DFT results

r2SCAN gives a (112)-oriented Ti₂Ni₃Rh₃ surface (space group Pmmm) (remark: on (112), with the saddle 0.50 eV below the gas) a dissociative adsorption barrier of gas-phase H₂O (r2SCAN) of 0.00 eV.
r2SCAN gives a (115)-oriented Ni₁₅PdAl₄ surface (space group P4/mmm) (remark: on (115), O next to Al, H to Al and Ni) a dissociative adsorption barrier of gas-phase H₂O (r2SCAN) of 0.12 eV, a H₂O dissociation barrier relative to the adsorbed molecule at the r2SCAN level of 0.62 eV and a transition-state energy E_TS for dissociative adsorption of H₂O (r²SCAN) of 0.12 eV.